Relaxed structures from a DFT study of V on Si's site at the Si core of the 90° Shockley partial in SiC (F-43m)

They can include metastable forms and reference structures, such as a clean host or a free molecule. Learned potentials proposed many of the starting structures, and made any amorphous part.

The defect in the dipole's cell (C288Si287V, net moment 1 μB), relaxed in r2SCAN:
576
Lattice="15.0888 -15.1411 0.0158 16.9147 15.1411 -0.0209 0 0 12.3218" pbc="T T T"
C 12.054 -10.414 0.01
Si 13.836 -9.778 0.009
C 8.443 -7.881 0.016
C 13.823 -7.882 0.006
Si 15.608 -7.254 0.006
Si 20.908 -7.255 0.005
C 15.645 -5.363 0.005
C 20.928 -5.381 0.007
Si 22.701 -4.786 0.024
Si 6.601 -4.694 0.009
Si 17.433 -4.734 0.004
C 22.753 -2.9 0.025
C 27.846 -2.915 0.008
C 6.526 -2.802 0.004
C 17.539 -2.844 0.001
Si 2.875 -2.195 0.01
Si 14.034 -2.196 0.002
C 2.617 -0.307 0.03
C 14.293 -0.313 0.003
Si 0.811 0.322 0.003
Si 6.04 0.343 0.015
C 16.279 2.212 -0.001
C 27.267 2.158 0.005
C 11.069 2.347 -0.006
Si 18.08 2.843 -0.005
Si 29.043 2.83 -0.007
Si 12.825 2.9 0.001
C 18.154 4.734 0.001
C 23.549 4.683 0.028
C 12.868 4.765 0.007
Si 25.352 5.332 0.004
Si 9.357 5.396 -0.008
Si 14.63 5.378 0.004
Si 19.951 5.355 0.005
C 9.35 7.252 0.001
C 14.637 7.256 0.007
C 19.967 7.254 0.002
Si 11.11 7.857 0.022
Si 16.401 7.888 0
Si 21.756 7.888 0.006
C 11.085 9.719 0.049
C 16.364 9.775 -0.004
C 21.732 9.79 -0.005
Si 12.829 10.358 0.006
Si 18.128 10.41 -0.008
C 18.031 12.299 -0.016
Si 14.471 12.909 -0.018
Si 10.914 0.503 0.134
Si 23.544 2.757 0.065
Si 24.523 -2.323 0.171
C 25.057 -0.499 0.606
Si 8.818 0.508 1.164
C 26.591 -0.493 1.316
C 9.411 -2.731 1.447
C 13.051 -12.935 1.546
Si 14.813 -12.295 1.55
C 14.737 -10.406 1.548
C 20.028 -10.365 1.534
Si 16.505 -9.771 1.547
C 11.131 -7.886 1.546
C 16.491 -7.884 1.545
C 21.773 -7.873 1.548
Si 12.93 -7.253 1.547
Si 18.262 -7.25 1.545
C 12.967 -5.352 1.546
C 18.293 -5.369 1.544
C 7.55 -5.297 1.546
Si 20.067 -4.753 1.547
Si 9.368 -4.661 1.506
Si 14.773 -4.729 1.546
C 20.15 -2.868 1.54
C 14.88 -2.836 1.547
Si 11.338 -2.15 1.525
Si 16.697 -2.204 1.539
C 22.172 -0.381 1.49
C 16.937 -0.317 1.526
Si 18.762 0.312 1.499
Si 30.173 0.312 1.51
C 3.252 2.23 1.539
C 13.649 2.221 1.542
C 18.961 2.2 1.529
C 8.474 2.308 1.548
Si 20.796 2.805 1.534
Si 4.974 2.908 1.525
Si 10.212 2.95 1.535
Si 15.427 2.851 1.541
C 15.496 4.738 1.543
C 20.847 4.71 1.543
C 26.244 4.667 1.538
C 10.226 4.798 1.545
Si 6.691 5.41 1.52
Si 11.994 5.383 1.549
Si 17.276 5.369 1.541
C 17.291 7.26 1.541
C 22.668 7.253 1.549
Si 13.75 7.874 1.549
Si 19.072 7.891 1.54
C 13.715 9.751 1.549
C 19.041 9.787 1.535
Si 15.463 10.396 1.537
Si 20.821 10.43 1.534
C 15.371 12.281 1.524
Si 17.109 12.931 1.523
C 16.887 14.822 1.517
Si 11.131 -9.803 1.551
Si 23.547 -7.291 1.553
Si 7.545 -7.23 1.558
C 23.543 -5.444 1.561
Si 25.292 -4.837 1.626
C 3.824 -2.814 1.554
Si 21.925 -2.272 1.554
Si 26.966 -2.328 1.555
Si 5.61 -2.148 1.57
C 5.336 -0.265 1.618
C 11.754 -0.297 1.587
Si 3.481 0.344 1.563
Si 13.5 0.33 1.558
Si 26.269 2.728 1.552
Si 22.654 5.329 1.567
C 11.992 7.246 1.559
C 25.264 -2.994 1.716
C 24.384 2.108 1.656
Si 23.92 0.233 1.869
C 9.091 -0.279 2.893
Si 8.6 -2.106 3.02
C 29.278 -0.336 3.01
Si 21.341 0.269 3.019
Si 27.401 0.265 2.963
Si 7.57 2.956 3.042
C 15.71 -12.926 3.09
Si 17.458 -12.285 3.095
C 12.05 -10.422 3.088
C 17.392 -10.401 3.088
Si 13.833 -9.782 3.087
Si 19.146 -9.758 3.084
C 8.443 -7.883 3.095
C 13.823 -7.887 3.085
C 19.13 -7.886 3.085
Si 15.608 -7.256 3.085
Si 20.893 -7.268 3.086
Si 10.237 -7.231 3.083
C 15.646 -5.366 3.084
C 20.902 -5.412 3.088
C 10.258 -5.302 3.069
Si 22.669 -4.844 3.094
Si 12.082 -4.703 3.085
Si 17.432 -4.735 3.084
Si 6.653 -4.638 3.093
C 22.676 -3.018 3.091
C 27.848 -2.903 3.102
C 12.165 -2.805 3.094
C 17.536 -2.847 3.08
C 6.647 -2.672 3.091
Si 2.866 -2.198 3.088
Si 14.025 -2.19 3.09
Si 19.326 -2.223 3.078
C 2.622 -0.307 3.086
C 14.297 -0.307 3.11
C 19.547 -0.334 3.057
Si 0.821 0.323 3.07
Si 10.865 0.349 3.091
Si 16.105 0.324 3.085
C 11.027 2.24 3.069
C 16.287 2.212 3.078
C 21.659 2.157 3.096
C 27.242 2.164 3.064
C 5.816 2.352 3.073
Si 18.088 2.841 3.074
Si 29.031 2.819 3.06
Si 12.797 2.857 3.081
C 12.851 4.737 3.087
C 18.16 4.736 3.079
C 23.546 4.682 3.128
C 7.576 4.808 3.053
Si 25.352 5.328 3.086
Si 9.342 5.401 3.078
Si 14.621 5.364 3.084
Si 19.957 5.359 3.083
C 14.631 7.246 3.087
C 9.338 7.254 3.085
C 19.977 7.265 3.08
Si 11.108 7.848 3.104
Si 16.397 7.883 3.081
Si 21.772 7.905 3.085
C 11.091 9.7 3.131
C 16.36 9.771 3.077
C 21.763 9.829 3.075
Si 12.827 10.359 3.095
Si 18.124 10.407 3.074
C 18.025 12.296 3.064
Si 14.465 12.917 3.056
Si 6.013 0.501 3.216
Si 23.533 2.758 3.185
Si 24.357 -2.347 3.268
C 23.844 -0.513 3.732
Si 8.105 0.513 4.249
C 22.305 -0.501 4.405
C 26.733 -0.38 4.548
C 13.035 -12.938 4.622
Si 14.805 -12.3 4.628
C 14.732 -10.409 4.629
C 20.026 -10.362 4.633
Si 11.149 -9.781 4.628
Si 16.501 -9.773 4.628
C 11.141 -7.874 4.622
C 16.487 -7.886 4.627
C 21.776 -7.876 4.626
Si 18.257 -7.254 4.625
Si 23.546 -7.282 4.64
Si 7.544 -7.233 4.636
Si 12.936 -7.248 4.624
C 12.972 -5.352 4.62
C 18.287 -5.374 4.625
C 23.544 -5.428 4.646
C 7.55 -5.302 4.632
Si 20.06 -4.764 4.626
Si 9.366 -4.665 4.621
Si 14.776 -4.729 4.623
C 20.135 -2.891 4.622
C 3.806 -2.832 4.622
C 14.886 -2.84 4.623
C 9.404 -2.736 4.617
Si 21.907 -2.328 4.613
Si 26.96 -2.272 4.632
Si 11.296 -2.154 4.649
Si 16.699 -2.204 4.621
Si 5.574 -2.146 4.627
C 16.94 -0.318 4.621
Si 3.416 0.334 4.645
Si 13.438 0.34 4.647
Si 18.743 0.315 4.603
Si 30.151 0.309 4.57
C 3.248 2.229 4.623
C 13.642 2.222 4.623
C 18.95 2.205 4.617
C 8.438 2.322 4.562
Si 15.427 2.847 4.619
Si 20.776 2.82 4.621
Si 26.338 2.807 4.637
Si 4.971 2.91 4.622
Si 10.195 2.902 4.602
C 15.495 4.735 4.623
C 20.84 4.72 4.627
C 26.279 4.712 4.621
C 10.216 4.768 4.612
Si 22.648 5.341 4.649
Si 6.695 5.405 4.6
Si 11.984 5.37 4.628
Si 17.276 5.365 4.62
C 11.987 7.236 4.64
C 17.29 7.256 4.62
C 22.665 7.259 4.63
Si 13.748 7.867 4.628
Si 19.07 7.886 4.62
C 13.716 9.742 4.628
C 19.037 9.78 4.613
Si 15.462 10.396 4.616
Si 20.815 10.421 4.613
C 15.369 12.286 4.602
Si 17.109 12.931 4.601
C 16.887 14.824 4.583
Si 25.301 -4.826 4.685
C 25.278 -2.974 4.741
C 5.161 -0.284 4.68
C 11.577 -0.27 4.692
C 24.557 2.142 4.741
Si 24.988 0.259 4.954
C 7.823 -0.288 5.955
Si 21.514 0.26 6.049
C 10.273 -5.331 6.148
Si 8.319 -2.141 6.089
C 19.634 -0.337 6.103
C 29.36 -0.339 6.126
Si 27.566 0.263 6.081
C 21.69 2.158 6.138
C 5.87 2.256 6.143
Si 7.585 2.935 6.1
C 7.576 4.791 6.131
C 18.029 12.298 6.145
Si 14.47 12.907 6.143
C 15.704 -12.927 6.17
Si 17.453 -12.285 6.172
C 12.053 -10.414 6.17
C 17.392 -10.397 6.169
Si 13.835 -9.778 6.17
Si 19.145 -9.742 6.164
C 8.443 -7.882 6.177
C 13.823 -7.882 6.167
C 19.135 -7.868 6.165
Si 15.607 -7.253 6.167
Si 20.905 -7.252 6.165
Si 10.242 -7.242 6.163
C 15.645 -5.363 6.166
C 20.927 -5.379 6.169
Si 22.7 -4.786 6.185
Si 6.601 -4.696 6.17
Si 12.091 -4.716 6.161
Si 17.432 -4.733 6.165
C 22.753 -2.9 6.186
C 27.845 -2.917 6.169
C 6.524 -2.806 6.164
C 12.196 -2.824 6.159
C 17.539 -2.844 6.162
Si 2.873 -2.196 6.17
Si 14.034 -2.197 6.163
Si 19.337 -2.219 6.154
C 2.612 -0.309 6.191
C 14.296 -0.314 6.163
Si 0.808 0.321 6.164
Si 16.094 0.323 6.152
Si 6.049 0.36 6.175
C 16.281 2.212 6.16
C 27.266 2.158 6.166
C 11.075 2.345 6.154
Si 18.082 2.843 6.156
Si 23.544 2.757 6.226
Si 29.042 2.83 6.154
Si 12.827 2.898 6.161
C 18.155 4.734 6.162
C 23.549 4.683 6.189
C 12.868 4.764 6.168
Si 25.352 5.331 6.165
Si 9.343 5.387 6.15
Si 14.63 5.378 6.165
Si 19.951 5.355 6.166
C 9.339 7.242 6.16
C 14.637 7.255 6.168
C 19.967 7.253 6.163
Si 11.104 7.851 6.182
Si 16.401 7.888 6.161
Si 21.756 7.888 6.167
C 11.081 9.714 6.209
C 16.363 9.775 6.157
C 21.731 9.789 6.156
Si 12.827 10.355 6.167
Si 18.127 10.409 6.153
Si 24.523 -2.324 6.332
Si 10.917 0.5 6.295
C 25.056 -0.5 6.768
Si 8.814 0.501 7.315
C 26.59 -0.493 7.477
C 9.411 -2.742 7.602
C 8.45 2.315 7.607
C 13.049 -12.935 7.707
Si 14.81 -12.295 7.71
C 14.736 -10.406 7.709
C 20.028 -10.367 7.692
Si 11.131 -9.804 7.712
Si 16.504 -9.77 7.708
C 11.13 -7.887 7.707
C 16.49 -7.884 7.707
C 21.775 -7.881 7.701
Si 12.93 -7.253 7.708
Si 23.546 -7.294 7.713
Si 7.545 -7.232 7.719
Si 18.261 -7.25 7.706
C 12.967 -5.352 7.708
C 18.292 -5.368 7.706
C 23.542 -5.446 7.722
C 7.55 -5.3 7.706
Si 20.067 -4.752 7.708
Si 9.368 -4.666 7.665
Si 14.772 -4.729 7.707
C 20.15 -2.868 7.702
C 3.823 -2.814 7.714
C 14.879 -2.836 7.709
Si 21.925 -2.272 7.716
Si 26.965 -2.329 7.716
Si 11.338 -2.153 7.685
Si 16.697 -2.204 7.701
Si 5.609 -2.147 7.725
C 22.172 -0.381 7.651
C 11.758 -0.3 7.747
C 16.937 -0.317 7.688
Si 3.477 0.342 7.722
Si 13.502 0.328 7.718
Si 18.762 0.312 7.66
Si 30.172 0.312 7.671
C 3.256 2.228 7.691
C 13.652 2.22 7.701
C 18.962 2.2 7.69
Si 26.268 2.728 7.713
Si 20.796 2.805 7.695
Si 4.977 2.902 7.673
Si 10.2 2.945 7.683
Si 15.428 2.85 7.702
C 15.497 4.737 7.704
C 20.847 4.71 7.704
C 26.243 4.667 7.7
C 10.219 4.794 7.701
Si 22.654 5.329 7.728
Si 6.695 5.404 7.67
Si 11.989 5.38 7.707
Si 17.276 5.369 7.702
C 11.989 7.243 7.719
C 17.291 7.259 7.702
C 22.667 7.252 7.71
Si 13.748 7.873 7.709
Si 19.071 7.891 7.701
C 13.713 9.749 7.71
C 19.04 9.787 7.696
Si 15.462 10.395 7.698
Si 20.82 10.43 7.695
C 15.37 12.28 7.685
Si 17.108 12.93 7.684
C 16.885 14.821 7.678
Si 25.292 -4.838 7.787
C 5.332 -0.26 7.768
C 24.384 2.108 7.818
C 25.263 -2.995 7.877
Si 23.92 0.233 8.031
C 9.097 -0.296 9.034
Si 27.401 0.265 9.124
Si 7.576 2.943 9.145
C 15.71 -12.926 9.247
Si 17.458 -12.286 9.249
C 12.05 -10.422 9.249
C 17.393 -10.402 9.247
Si 13.833 -9.782 9.248
Si 19.148 -9.76 9.242
C 13.823 -7.887 9.247
C 19.131 -7.888 9.245
Si 15.608 -7.256 9.247
Si 20.895 -7.274 9.243
Si 10.237 -7.231 9.244
C 15.646 -5.366 9.246
C 20.904 -5.416 9.248
C 10.257 -5.304 9.23
Si 12.081 -4.704 9.247
Si 17.432 -4.735 9.245
C 17.535 -2.847 9.242
C 6.646 -2.674 9.248
Si 2.866 -2.199 9.248
Si 19.326 -2.223 9.239
Si 8.603 -2.115 9.173
C 2.622 -0.308 9.246
C 19.547 -0.335 9.218
C 29.277 -0.336 9.172
Si 0.821 0.323 9.23
Si 10.864 0.344 9.247
Si 16.105 0.324 9.247
Si 21.341 0.269 9.18
C 11.022 2.236 9.216
C 16.286 2.212 9.24
C 27.242 2.164 9.225
C 5.818 2.347 9.222
Si 18.088 2.841 9.235
Si 29.031 2.819 9.221
Si 12.794 2.855 9.236
C 12.848 4.735 9.245
C 18.16 4.735 9.24
C 7.578 4.799 9.202
Si 25.352 5.328 9.247
Si 9.341 5.397 9.236
Si 14.619 5.363 9.243
Si 19.957 5.358 9.243
C 14.63 7.245 9.247
C 9.338 7.251 9.246
C 19.977 7.264 9.241
Si 16.396 7.883 9.242
Si 21.771 7.905 9.245
C 16.36 9.77 9.238
C 21.762 9.828 9.235
Si 18.124 10.406 9.234
C 18.025 12.295 9.225
Si 14.465 12.917 9.217
C 8.442 -7.884 9.256
Si 22.67 -4.846 9.255
Si 6.652 -4.64 9.252
C 22.676 -3.02 9.251
C 27.848 -2.903 9.264
C 12.165 -2.805 9.255
Si 14.024 -2.19 9.251
C 14.297 -0.307 9.272
C 21.659 2.157 9.258
Si 23.533 2.758 9.347
C 23.546 4.682 9.289
Si 11.107 7.846 9.265
C 11.091 9.699 9.292
Si 12.827 10.358 9.256
Si 24.357 -2.348 9.429
Si 6.011 0.495 9.367
C 23.845 -0.513 9.893
Si 8.109 0.49 10.381
C 22.305 -0.502 10.566
C 8.466 2.277 10.614
C 26.733 -0.38 10.709
Si 30.152 0.31 10.731
C 16.889 14.824 10.744
C 13.037 -12.938 10.783
Si 14.807 -12.3 10.788
C 14.734 -10.409 10.789
C 20.029 -10.364 10.792
Si 11.149 -9.781 10.79
Si 16.503 -9.774 10.788
C 11.14 -7.873 10.783
C 16.488 -7.887 10.787
C 21.779 -7.88 10.783
Si 18.259 -7.255 10.785
Si 23.549 -7.284 10.802
Si 7.544 -7.232 10.797
Si 12.935 -7.248 10.786
C 12.972 -5.352 10.782
C 18.287 -5.376 10.786
C 23.545 -5.429 10.807
C 7.55 -5.301 10.792
Si 20.061 -4.767 10.786
Si 25.302 -4.826 10.846
Si 9.365 -4.665 10.782
Si 14.776 -4.729 10.785
C 20.136 -2.892 10.783
C 3.806 -2.834 10.783
C 14.886 -2.84 10.785
C 9.403 -2.736 10.777
Si 21.907 -2.329 10.773
Si 26.96 -2.272 10.793
Si 5.575 -2.151 10.784
Si 11.295 -2.154 10.81
Si 16.699 -2.204 10.782
C 5.163 -0.29 10.834
C 16.939 -0.318 10.782
Si 3.419 0.335 10.804
Si 13.436 0.34 10.807
Si 18.742 0.315 10.764
C 3.244 2.229 10.775
C 13.636 2.222 10.783
C 18.949 2.205 10.779
Si 15.423 2.847 10.779
Si 20.776 2.82 10.782
Si 26.339 2.807 10.798
Si 4.97 2.91 10.771
Si 10.197 2.9 10.757
C 15.494 4.735 10.783
C 20.84 4.72 10.788
C 26.279 4.712 10.782
C 10.216 4.766 10.771
Si 22.648 5.341 10.81
Si 6.699 5.395 10.756
Si 11.985 5.37 10.787
Si 17.275 5.365 10.781
C 11.988 7.236 10.8
C 17.29 7.256 10.781
C 22.665 7.259 10.791
Si 13.748 7.867 10.789
Si 19.07 7.886 10.781
C 13.717 9.742 10.789
C 19.037 9.78 10.774
Si 15.463 10.396 10.777
Si 20.815 10.42 10.774
C 15.37 12.286 10.763
Si 17.11 12.932 10.762
C 25.278 -2.974 10.901
C 11.574 -0.269 10.852
C 24.557 2.142 10.902
Si 24.988 0.259 11.115
C 7.829 -0.277 12.116
Si 21.514 0.26 12.21
Si 27.567 0.264 12.242
C 15.707 -12.926 12.331
Si 17.456 -12.285 12.332
C 17.394 -10.398 12.329
Si 19.147 -9.743 12.325
C 19.138 -7.87 12.326
Si 10.241 -7.24 12.324
C 10.272 -5.328 12.31
Si 12.091 -4.714 12.322
C 12.195 -2.822 12.321
Si 19.337 -2.22 12.315
Si 8.322 -2.139 12.252
C 19.634 -0.338 12.264
C 29.361 -0.338 12.287
Si 16.093 0.324 12.313
C 5.801 2.211 12.305
C 21.69 2.158 12.299
V 7.599 2.903 12.253
C 7.589 4.849 12.309
